Simulation summary

crystal; space group; case; functional; remark; result
bare TiN(100); -; ordered monolayer of the phosphonic acid C11H23O3P (R-PO(OH)2 → RPO3H* + ½ H2, R = undec-10-enyl), 3.2 molecules per nm², 2 per cell; rev-vdW-DF2; "this kind of calculation missed its lab check; such changes were mostly too negative"; change in work function on coating 0.56 eV
amorphous InGaZnO_x (In/Ga/Zn molar ratio 2/1/1); -; "11 O atoms (those within 4 Å of the defect) at an O vacancy (charge 0; the missing O was bonded to 1 In and 2 Ga; nearest metals Ga at 1.1 Å, Ga at 1.7 Å, In at 2.6 Å, In at 3.0 Å and Zn at 3.3 Å)"; r²SCAN; "not checked against measurements; a learned potential made the glass"; mean initial-state O 1s binding-energy shift (relative to the same atoms without the defect) 0.01 eV
the reaction Al(iPr-amd)Cl* → AlCl* + iPr-amd* on Al/Cu-terminated θ-CuAl2(101); -; iPr-amd: N,N'-diisopropylacetamidinate; r2SCAN+rVV10//rev-vdW-DF2; the same calculation in rev-vdW-DF2 missed its lab check; activation barrier from the adsorbed reactant 1.50 eV
aqueous cleavage of the Si-Ge bond of Si(OH)2-Ge on an edge of a ten-atom cage cut from silicon and capped with H, as on a (100) face, with Si elsewhere (a cluster model of SiGe) by OH⁻; -; 3 added explicit waters, c(etchant) = 1 mol/L, along the associative path; r2SCAN-D4/SMD//B3LYP-D4; "this method missed its lab check; in ωB97M-V/SMD it lies below a neighboring minimum, so is no barrier from that side"; Gibbs energy of the second transition state relative to the separated reactants (Si-Ge breaks, 25 °C) -9.2 kJ/mol
HfZrO₄ (hafnium zirconate); #7; Sc_Hf–Hᵢ center, polar orthorhombic phase, Hf and Zr in alternate (001) planes, charge +1, spin 1/2, about C1 symmetry, nucleus: O with 1 Hf at 2.03 Å, 1 Sc at 2.11 Å and 1 Zr at 2.16 Å, 2.65 Å from the atom with the most spin; HSE06; -; "isotropic ¹⁷O hyperfine coupling a -8.94 MHz; axial ¹⁷O hyperfine coupling b (A∥ = a + 2b) -9.36 MHz; net spin on the atom (in its Voronoi cell) 0.053 electrons; net s spin on the atom (in its PAW sphere) 0.002 electrons; net p spin on the atom (in its PAW sphere) 0.048 electrons"
anatase TiO₂(001) surface carrying 4.7 terminal OH groups per nm²; -; band of the O-H stretch of weakly hydrogen-bonded OH bonded to Ti (2 modes per cell), lateral cell size 1.3 nm²; rev-vdW-DF2; "not checked against measurements; the real surface's full reconstruction is left out"; infrared intensity (per cell, field normal to the surface) 13 km/mol
individual Rh adatom at the Hf(0001) B-step with triangular microfacets; -; -; transition-state theory on r2SCAN+rVV10 with PBEsol's prefactor; "this method missed its lab check on barriers; the program warned about an electronic state; the slab's magnetism may be an artefact"; "rate per path of hopping on the terrace (25 °C) 1.3e+08 s⁻¹; rate per path of hopping on the terrace (100 °C) 9.8e+08 s⁻¹; rate per path of hopping on the terrace (250 °C) 9.8e+09 s⁻¹; rate per path of hopping on the terrace (400 °C) 3.5e+10 s⁻¹"
SiO2 on Si3N4; -; "Si dangling bond (backed by three N) with added Br (charge 0; 2.6 Å into the amorphous Si3N4 from the interface; nearest its centre are Br at 1.1 Å, Si at 1.1 Å and N at 2.3 Å) in a stack"; PBEsol on HSE06 geometries; "atoms' shifts narrowly missed their lab check; one small model of the interface"; "initial-state N 1s binding-energy shift caused by the defect (one atom 3.1 Å from the defect's centre) -0.31 eV; initial-state O 1s binding-energy shift caused by the defect (one atom 3.2 Å from the defect's centre) -0.01 eV; initial-state Si 2p binding-energy shift caused by the defect (one atom 3.4 Å from the defect's centre) 0.05 eV; initial-state Si 2p binding-energy shift caused by the defect (one atom 3.5 Å from the defect's centre) 0.07 eV; initial-state N 1s binding-energy shift caused by the defect (one atom 3.5 Å from the defect's centre) 0.03 eV; initial-state Si 2p binding-energy shift caused by the defect (one atom 3.8 Å from the defect's centre) 0.07 eV"
reconstructed amorphous HfO₂ with F; -; recoil ejection of O from the surface, individual trajectory of oxygen recoiling perpendicularly outward from 2.49 Å below the slab's highest atom, initial kinetic energy 13.32 eV, 2 O–Hf bonds to the surface, 0 K, 1.19 nm² cell; r2SCAN molecular dynamics; a learned potential made the glass; "magnetic moment within the O's atomic spheres (at 45.45 fs) 1.32 μB; magnetic moment within the O's atomic spheres (at 56.44 fs) 1.36 μB"
θ-aluminium oxide; #12; v_O-mediated Cl_O diffusion, path: the lowest for long-range travel along one line, charge +1; HSE06; not checked against measurements; migration barrier 4.53 eV
a-InGaZnO₄ with OH coverage of 6.9 nm⁻²; -; "N atom (in C8H23N2Si; bonded to 2 C and Si, and to Ga of the surface) of reacted SiH2(NEt2)2 (turned into C8H23N2Si (with H from the slab, on Ga and O)), θ = 0.43 nm⁻²"; r2SCAN on r2SCAN+rVV10 geometries; "one small patch, and a learned potential made the glass; the surface is metastable, as it has a lower form; other products may be lower"; "Bader charge of N (ground state) -1.35 e; Bader charge of N (with the core hole, counting its charge) -1.25 e; adsorbate's gain of Bader electrons with the core hole (which overstates the charge transfer) 0.25"
monoclinic zirconium oxide; #14; Ir_Zr defect, charge -2, spin 1/2, about C1 symmetry, nucleus: Zr with 7 O at 2.05 to 2.34 Å, 3.63 Å from the atom with the most spin; r2SCAN on HSE06 geometries; "hardly checked against measurements for such a metal; this charge is never the stable one; the isotropic part is numerically unsure by about 3 MHz; the isotropic part lacks core polarization; in a test radical the isotropic part was over 25% off the all-electron value"; isotropic ⁹¹Zr hyperfine coupling a -10.7 MHz
neutral complex [Ce(C₁₀H₁₂N₂O₈)(H₂O)₂] in water; -; "distorted dodecahedral, singlet, ligand bound by 2 amine N and 4 carboxyl O; ligand, in any protonation state: ethylenediaminetetraacetate"; B3LYP-D4/C-PCM with no outer waters; -; "O-H bond length of the most positive H 0.971 Å; zero-point energy 746.5 kJ/mol; coordination number of Ce 8"
rock-salt MgO with 1 Li on Mg sites and 1 F on O sites in a 16-formula-unit supercell; -; lowest-energy configuration found, zero stress, space group I4mm, pseudocubic axes with a ≤ b ≤ c; r2SCAN+rVV10; not checked against measurements; "lattice constant a 4.179 Å; lattice constant b 4.190 Å; lattice constant c 4.190 Å; volume per formula unit 18.34 Å³"
hydroxylated (0001) face of La₂O₃ in the hexagonal phase with an areal density of 10.0 OH per nm²; -; band of the O-H stretch of weakly hydrogen-bonded OH bonded to three La (one mode per cell) at the reacting site after the step O-H* + SiMe3(NMe2) → O-SiMe3* + HNMe2, lateral cell size 1.2 nm²; rev-vdW-DF2; "one of several forms of this termination; the product may have lower forms"; mean length of the stretching bonds 0.973 Å
polar Pca2₁ phase of ZrO₂ with 6.25 cat.% Lu and compensating vacancies on 1.56% of O sites; -; (001) film, -2% biaxial strain, Zr₃₀Lu₂O₆₃ SQS cell, homogeneous polarization switching via Pbcm with O crossing the cation planes; r2SCAN+rVV10; -; "mean travel of the anions relative to the cations 0.704 Å; effective charge of an anion over its travel -1.95 e"
Cu3Al; Pmmn; C at a vacancy of Cu near Cu on Al's site, with the a axis shorter than b; r²SCAN; another form has nearly the same energy; distance from the C defect atom to the nearest Cu site of the perfect lattice 1.65 Å
amorphous InGaZnO_x (In/Ga/Zn molar ratio 2/1/2); -; In atom (bonded to 5 O at 2.05 to 2.39 Å), quenched structure 6, no defects; HSE06 on r2SCAN geometries; "such values missed their lab check, which had only other elements; a learned potential made the glass"; quadrupole coupling C_Q of ¹¹⁵In 271 MHz
α-cristobalite SiO₂(101) surface with 4.9 single silanol groups/nm²; -; "reaction O-AlMe2* + H2 → O-AlHMe* + CH4 (co-reactant's ligand exchange; following O-H* + AlMe3 → O-AlMe2* + CH4; the grafted Al is bonded to one O and one OH of the surface), periodic cell with a 1.63 nm² cross section"; rev-vdW-DF2//r2SCAN+rVV10; r2SCAN+rVV10 missed its lab check on barriers; "activation barrier (from the adsorbed state) 1.69 eV; transition-state energy (relative to the separated reactants) 1.61 eV; reverse barrier (from the adsorbed products) 1.31 eV"
loss of one H atom from adsorbed CH₃N(CH)CH₂CN(CH)CH₃ to the Co(0001) surface, leaving CH₃N(C)CH₂CN(CH)CH₃* and H*; -; -; r2SCAN+rVV10//rev-vdW-DF2; "not checked against measurements; its magnetic state may differ from rev-vdW-DF2's"; reaction energy (each species adsorbed separately) -0.49 eV
amorphous InGaZnO_x (In/Ga/Zn molar ratio 1/1/4); -; O atom (neighbours Zn at 1.89 Å (which has 4 O), Zn at 1.94 Å (4 O), Zn at 1.95 Å (4 O)), quenched structure 6, no defects; r2SCAN ΔSCF; "not checked against measurements; a learned potential made the glass"; core-level O 1s binding-energy shift (relative to its element's mean in the defect-free film) -0.60 eV
amorphous In-Zn-O with In:Zn = 1:3; -; "Zn atom (bonded to 4 O; 3.46 Å from the defect) at an O vacancy holding one H (charge -1; as H on metal; the missing O was bonded to 3 In and 1 Zn; nearest metals In at 1.6 Å, In at 2.0 Å, Zn at 2.3 Å, In at 2.7 Å and In at 3.6 Å)"; LAK on r2SCAN geometries; "such values missed their lab check; a learned potential made the glass; it may ionize in a larger cell; metals trap two of the electrons, and in HSE06 such forms are almost never as stable as charge +1"; quadrupole coupling C_Q of ⁶⁷Zn 25.9 MHz
amorphous In-Zn oxide (In:Zn = 2:1); -; "O atom (bonded to 4 In; 3.62 Å from the defect) at an O vacancy holding two H (charge +2; as one H on metal and a hydroxyl; the missing O was bonded to 1 In and 2 Zn; nearest metals Zn at 1.7 Å, In at 2.1 Å, Zn at 2.5 Å, In at 3.4 Å and In at 3.5 Å)"; r²SCAN; "not checked against measurements; a learned potential made the glass; without the cell's charged background, about 0.2 eV higher per unit of positive charge; with the core hole its sign may differ"; "initial-state O 1s binding-energy shift (relative to its element's mean in the defect-free film) 0.32 eV; initial-state O 1s binding-energy shift (relative to the same atom without the defect) 0.09 eV"
the gas-phase dissociative electron attachment e⁻ + AsH(NEt2)2 → AsH(NEt2) + NEt2⁻; -; -; ωB97M-V//ωB97X-D3(BJ); not checked against measurements; thermochemical threshold energy at 0 K 1.55 eV
ZnO (zinc monoxide); -; Ru_Zn defect, μ_tot(q = +2) = 0 μB, μ_tot(q = +1) = 1 μB, q = +1 in a metastable atomic configuration; r²SCAN; -; "mass-weighted displacement ΔQ between the charge states (+2/+1) 2.80 amu^½ Å; largest displacement of an atom between the charge states (+2/+1) 0.23 Å"
amorphous In-Ga-Zn oxide (In:Ga:Zn = 2:1:3); -; Ga atom (bonded to 4 O at 1.83 to 1.87 Å) (the higher in coupling of 2 such), defect-free, quenched sample 4; HSE06 on r2SCAN geometries; "such values missed their lab check; a learned potential made the glass"; quadrupole coupling C_Q of ⁷¹Ga 15.1 MHz
5 Ti(CH₃CH(CH₃)O)4 + 3 SiH₃N(CH₃)₂ → Ti₅Si₃ + 20 CH₃C(CH₃)O + 3 CH₃NCH₂ + 16 H₂ (Ti₅Si₃ solid, all other species gaseous); -; -; ωB97M-V with measured sublimation enthalpies and rev-vdW-DF2's formation energy of the solid; this method missed its lab check; reaction enthalpy at 298 K 27.64 eV
GaAs (gallium monoarsenide); -; Ir_Ga defect, μ_tot(q = +2) = 0 μB, μ_tot(q = +1) = 1 μB; DD-r2SCAN; such values missed their lab check; "relaxation energy (charge +2, from the geometry of charge +1) 0.14 eV; Huang Rhys factor (charge +2, from the geometry of charge +1) 9.4; effective phonon energy (charge +2, along the +2/+1 configuration coordinate) 13 meV; relaxation energy (charge +1, from the geometry of charge +2) 0.15 eV; Huang Rhys factor (charge +1, from the geometry of charge +2) 9.7; effective phonon energy (charge +1, along the +2/+1 configuration coordinate) 14 meV"
P at the Σ9 (114)[1-10] symmetric tilt grain boundary in fcc Cu; -; substituting for Cu, 0.92 solute atoms per nm²; r²SCAN; a lower structure may exist; "shortest P-Cu distance 2.36 Å; Bader charge of the P solute -0.55 e; expansion normal to the boundary, relative to the clean one 0.01 Å"
Si(001)-2×1 with H background coverage around the reaction site and one P atom just beneath that site; -; reaction SiH2Cl2(g) → SiH2Cl* + Cl* (dissociative adsorption) at the two atoms of one dimer (bare Si and bare Si), 2.36 nm² slab cell; rev-vdW-DF2//r2SCAN+rVV10; "r2SCAN+rVV10 missed its lab check on barriers; a lower path may exist"; "activation barrier (from the adsorbed state) 0.26 eV; overall barrier (largest rise from any state to a later one) 0.26 eV"
V_As near the interface of coherently strained In₀.₅Al₀.₅As on In₀.₅Ga₀.₅As(001); -; 0.7 Å into the In0.5Ga0.5As from interface 1, at a site bonded to 1 Al + 1 Ga + 2 In; HSE06; "one site in one model; this method missed its lab check"; isotropic In-115 hyperfine coupling of the atom with the most spin (charge state +2) 414.8 MHz
ZrSi₂ (zirconium disilicide); #63; Cr diffusion by exchange with a vacancy, substitutional on the Zr site, bound to V_Zr, lattice parameters c < a < b; r²SCAN; -; "Bader charge of Cr (at the transition state) 0.58 e; magnetic moment of Cr (at the transition state) 2.49 μB; relaxation volume (at the transition state) -0.9 Å³; shortest Cr-Si distance (at the transition state) 2.31 Å"